formula, space group, system, method, remark, E_surf [J m⁻²]
Ti2Pt3, Cmcm, "(001) surface, 6.9 Å film", PBEsol, -, 1.76
(110)-oriented Ag8Y surface, I4/mmm, slab thickness = 18.6 Å, HSE06, doubtful: it includes the strain energy of another functional's geometry, 0.79
CdTe (cadmium(II) telluride), Pnma, "(010)-oriented surface, slab thickness = 9.5 Å", PBEsol, -, 0.21
(110)-oriented CuRu2Sc3 surface, P4/mmm, slab thickness = 4.5 Å, vdW-DF-C09, doubtful: it includes the strain energy of another functional's geometry, 2.09
(100)-oriented Ga5NiPdSr surface, Imm2, slab thickness = 10.0 Å, BEEF-vdW, doubtful: it includes the strain energy of another functional's geometry, 0.84
IrBiSe, P21/c, "(010) surface, 9.5 Å film", LDA, doubtful: it includes the strain energy of another functional's geometry, 1.30
(110)-oriented RhSrKH6 surface, F-43m, slab thickness = 8.1 Å, HSE06, -, 0.41
ZnAlNO, Pca21, "(100) surface, 13.7 Å film", HSE06, -, 1.63
(001)-oriented WZn2O4 surface, C2/c, slab thickness = 8.7 Å, WC, doubtful: it includes the strain energy of another functional's geometry, 0.97
AgF (silver monofluoride), P63/mmc, "(10-10)-oriented surface, slab thickness = 13.2 Å", PBEsol, -, 0.34
(100)-oriented IrTiSr surface, P4/nmm, slab thickness = 4.3 Å, LDA, doubtful: it includes the strain energy of another functional's geometry, 1.41
Hf2Ni3CuAl2, P3m1, "(11-20) surface, 8.2 Å film", PBEsol, -, 2.26
(010)-oriented Sn3ScMg2 surface, Cmmm, slab thickness = 21.4 Å, r2SCAN+D3(BJ)-ATM, -, 0.59
RuRh3, I4/mmm, "(100) surface, 7.5 Å film", PET-OMAD-S (machine-learned potential), -, 2.75
(100)-oriented ZnNi2Mn surface, I4/mmm, slab thickness = 7.5 Å, HSE06, doubtful: it includes the strain energy of another functional's geometry, 1.65
(001)-oriented PdScP surface, Pnma, slab thickness = 11.2 Å, HISS, doubtful: it includes the strain energy of another functional's geometry, 1.94
(100)-oriented Pt8Hf surface, I4/mmm, slab thickness = 16.8 Å, HSE06, doubtful: it includes the strain energy of another functional's geometry, 2.23
(010)-oriented ordered K0.4Li0.6Br surface, C2/m, slab thickness = 6.3 Å, MACE-MPA-0 (machine-learned potential), -, 0.21
(11-20)-oriented Pd3Mo surface, R-3m, slab thickness = 8.2 Å, vdW-DF-cx, doubtful: it includes the strain energy of another functional's geometry, 2.40
(100)-oriented NiYGe2 surface, Cmcm, slab thickness = 4.0 Å, r2SCAN, -, 1.28
(11-20)-oriented Y2RbCsSe4 surface, P-6m2, slab thickness = 4.2 Å, HSE06, -, 0.34
(100)-oriented Pt3Fe surface, I4/mmm, slab thickness = 3.9 Å, r2SCAN, -, 2.11
(001)-oriented Pd3K2Te4 surface, Fmmm, slab thickness = 13.5 Å, revTPSS, doubtful: it includes the strain energy of another functional's geometry, 0.06
(110)-oriented ordered Ba0.5Sr1.5Zn surface, C2/m, slab thickness = 12.8 Å, PET-OMat-S (machine-learned potential), -, 0.39
VGe2, I4/mmm, "(100) surface, 6.5 Å film", WC, doubtful: it includes the strain energy of another functional's geometry, 1.96
(100)-oriented Pt3Fe2 surface, Fdd2, slab thickness = 9.2 Å, MEAM (force field), -, 2.18
SnTe2 (tin ditelluride), Pa-3, "(110)-oriented surface, slab thickness = 5.3 Å", PBEsol, -, 0.22
(11-20)-oriented Pt2CoRh surface, R-3m, slab thickness = 6.7 Å, PBEsol, -, 2.48
(110)-oriented Mn2TaGe surface, Fm-3m, slab thickness = 10.4 Å, LDA, doubtful: it includes the strain energy of another functional's geometry, 2.56
Pd2Au6Al, C2/m, "(110) surface, 5.8 Å film", PBEsol, -, 1.29
(111)-oriented Zn2Ni6C surface, Fm-3m, slab thickness = 8.3 Å, PET-OMat-S (machine-learned potential), -, 1.76
(100)-oriented D1a Ni4Mo surface, -, slab thickness = 11.3 Å, HSE06, doubtful: it includes the strain energy of another functional's geometry, 2.93